Computed values

DFT (r2SCAN) run on Fe9Al (P4/mmm, No. 123) finished: net magnetization = 2.33 μB/atom
DFT (r2SCAN) run on MgZr2Nb2Al5 (R-3m, No. 166) finished: net magnetization = 0.00 μB/atom
DFT (r2SCAN) run on Ni4GaSi7 (I-42m) finished: net magnetization = 0.00 μB/atom
r2SCAN+rVV10 run on In (Pmmm) finished: net magnetization = 0.00 μB/atom
r2SCAN+rVV10 run on Eu2RuH6 (Fm-3m, No. 225) finished: net magnetization = 1.56 μB/atom
DFT (r2SCAN) run on Ti2PSe2 (P63mc, No. 186) (remark: the magnetic order is undecided) finished: net magnetization = 0.03 μB/atom
DFT (r2SCAN) run on RbMgBO3 (C2/m) finished: net magnetization = 0.00 μB/atom
DFT (r2SCAN) run on MnSiTe3 (R-3, No. 148) finished: net magnetization = 0.80 μB/atom
r2SCAN+rVV10 run on PbBi2S4 (P-6) finished: net magnetization = 0.00 μB/atom
r2SCAN+D4 run on Sb25Te12 (P-3m1, No. 164) finished: net magnetization = 0.00 μB/atom
hybrid DFT (HSE06) run on CrTi4TaO12 (Cmmm, No. 65) finished: net magnetization = 0.00 μB/atom
DFT (r2SCAN) run on CuVF6 (P-1) finished: net magnetization = 0.00 μB/atom
r2SCAN+rVV10 run on pseudowollastonite-type SrGeO3 (C2/c) finished: net magnetization = 0.00 μB/atom
DFT (r2SCAN) run on K2NaSrCaY3Mn4O16 (P-1, No. 2) finished: net magnetization = 0.00 μB/atom
DFT (r2SCAN) run on Th2Tc2FeCoSi4 (Ibam, No. 72) finished: net magnetization = 0.00 μB/atom
DFT (r2SCAN) run on CrRu12Ge10As (P3, No. 143) (remark: the magnetic order is undecided) finished: net magnetization = 0.12 μB/atom
r2SCAN+U run on Er8WMo7O24 (P1) (remark: 4f moments left out) finished: net magnetization = 0.00 μB/atom
r2SCAN+rVV10 run on Al5As3S3 (Pc, No. 7) finished: net magnetization = 0.00 μB/atom
r2SCAN+U run on Mg3FeO4 (Pm-3m, No. 221) finished: net magnetization = 0.00 μB/atom
DFT-PBEsol run on β-Ta (P42/mnm, No. 136) finished: net magnetization = 0.00 μB/atom
DFT (r2SCAN) run on Hf3Ge2N2 (P-3m1, No. 164) finished: net magnetization = 0.00 μB/atom
r2SCAN+U run on Mg12Ni23VO36 (Cm) finished: net magnetization = 0.07 μB/atom
r2SCAN+rVV10 run on Sc5Te6Se2 (C2/m, No. 12) finished: net magnetization = 0.00 μB/atom
hybrid DFT (HSE06) run on AlPS4 (P-42c, No. 112) finished: net magnetization = 0.00 μB/atom